First-principles data

DFT (PBEsol) predicts that Sc3CoAu2 (P4/mmm) has a density of states within about 0.4 eV of the Fermi level of 0.739 states/eV per atom, a spin polarisation near the Fermi level of -0.65 % and a largest spin moment on one atom of 0.677 μB. HSE06 hybrid DFT predicts that S-site Se in Sc3Te2S2 (No. 2) (1/10 substitution) has a density of states within about 0.4 eV of the Fermi level of 0.259 states/eV per atom. TM predicts that Ca substituting for Mg in Mg3Ir2CuIn3 (P-62m) (1 in 9) has a density of states within about 0.4 eV of the Fermi level of 0.421 states/eV per atom. r2SCAN meta-GGA gives HfRhNi2 (P4/mmm) a density of states within about 0.4 eV of the Fermi level of 0.535 states/eV per atom, a spin polarisation near the Fermi level of -49.23 % and a largest spin moment on one atom of 0.348 μB. DFT (PBEsol) gives MgLaScIn (No. 216) a density of states within about 0.4 eV of the Fermi level of 0.792 states/eV per atom. DFT-LDA predicts that B substituting for O in La2BiO2 (I4/mmm) (25% B) has a density of states within about 0.4 eV of the Fermi level of 0.321 states/eV per atom. HISS predicts that Ca-site Zr (18-fold site) in Ca3Au9Sn2 (No. 12) (1/6 substitution) has a density of states within about 0.4 eV of the Fermi level of 0.346 states/eV per atom. HISS predicts that Pd2Au5Zn (No. 55) has a density of states within about 0.4 eV of the Fermi level of 0.204 states/eV per atom. DFT (PBEsol) predicts that Mg-site Pb in Ba4Mg3 (No. 65) (1/12 substitution) has a density of states within about 0.4 eV of the Fermi level of 1.251 states/eV per atom. HISS gives Ru2PtGa3 (No. 123) a density of states within about 0.4 eV of the Fermi level of 0.243 states/eV per atom. DFT-LDA gives In-site Ga (site 1 of 2) in InSb (No. 63) (doped with 16.7% gallium) a density of states within about 0.4 eV of the Fermi level of 0.419 states/eV per atom. HSE12s gives NbRhCoGa (No. 119) a density of states within about 0.4 eV of the Fermi level of 0.129 states/eV per atom. DFT (PBEsol) predicts that a neutral Ga monovacancy (3-fold site) in Ba2Sr3InGa5 (No. 187) (33 atoms/cell) has a density of states within about 0.4 eV of the Fermi level of 0.585 states/eV per atom. r2SCAN meta-GGA gives V2CrW (Imm2) a density of states within about 0.4 eV of the Fermi level of 0.891 states/eV per atom and an energy of mixing from V3W and Cr3W in the Immm structure of -48.07 meV/atom. HSE06 hybrid DFT predicts that Sr2Au2Sn (C2/m) has a density of states within about 0.4 eV of the Fermi level of 0.228 states/eV per atom. r2SCAN meta-GGA predicts that Sc6O5 (No. 12) has a density of states within about 0.4 eV of the Fermi level of 0.486 states/eV per atom. r2SCAN meta-GGA predicts that a neutral Si monovacancy (site 5 of 6) in Si2CGe (No. 25) (48 atoms/cell) has a density of states within about 0.4 eV of the Fermi level of 0.105 states/eV per atom. SCAN+rVV10 gives A15 V3Pt (Pm-3n) a density of states within about 0.4 eV of the Fermi level of 1.107 states/eV per atom. HSE06+D3(BJ) gives Nb-site Al (site 3 of 3) in 4H-NbSe2 (No. 187) (1/12 substitution) a density of states within about 0.4 eV of the Fermi level of 0.552 states/eV per atom. OFR2 predicts that TaIr7 (No. 225) has a density of states within about 0.4 eV of the Fermi level of 0.750 states/eV per atom. DFT-LDA gives RuNiSi (No. 62) a density of states within about 0.4 eV of the Fermi level of 0.817 states/eV per atom. DFT (PBEsol) predicts that a neutral Mg monovacancy (site 3 of 3) in Mg3PdCu (No. 63) (30 atoms/cell) has a density of states within about 0.4 eV of the Fermi level of 0.355 states/eV per atom. HISS gives a neutral W vacancy (next to 6 Se) in Ta2W2SSe7 (P3m1) (48-atom cell) a density of states within about 0.4 eV of the Fermi level of 0.350 states/eV per atom. DFT (PBEsol) predicts that Ti4Co7Ge6 (Im-3m) has a density of states within about 0.4 eV of the Fermi level of 0.762 states/eV per atom. r2SCAN meta-GGA predicts that La2CuAl6Si4 (R-3m) has a density of states within about 0.4 eV of the Fermi level of 0.272 states/eV per atom. HSE12s predicts that a neutral Hf monovacancy (15-fold site) in Hf5Mo5Ge6 (No. 150) (32 atoms/cell) has a density of states within about 0.4 eV of the Fermi level of 0.399 states/eV per atom. rev-vdW-DF2 gives Ir-site Pb in Cr3Ir (No. 223) (1/8 substitution) a density of states within about 0.4 eV of the Fermi level of 1.318 states/eV per atom. HSE12 gives Si-site As (3-fold site) in Hf2Ni2Si3 (No. 11) (1/12 substitution) a density of states within about 0.4 eV of the Fermi level of 0.246 states/eV per atom. r2SCAN meta-GGA gives a neutral Pd-on-Pt antisite (4-fold site) in Ca2Pt3PdSi4 (No. 21) (30 atoms/cell) a density of states within about 0.4 eV of the Fermi level of 0.399 states/eV per atom. DFT (PBEsol) gives Ti-site Nb (site 3 of 4) in HfTi4C2N3 (No. 160) (1/16 substitution) a density of states within about 0.4 eV of the Fermi level of 0.336 states/eV per atom. DFT (PBEsol) predicts that Zr-site Ta in ZrPd4Al3 (No. 166) (1/4 substitution) has a density of states within about 0.4 eV of the Fermi level of 0.513 states/eV per atom. r2SCAN-L predicts that Ir-site In in La2RuIr3 (No. 194) (doped with 5.56% indium) has a density of states within about 0.4 eV of the Fermi level of 0.704 states/eV per atom.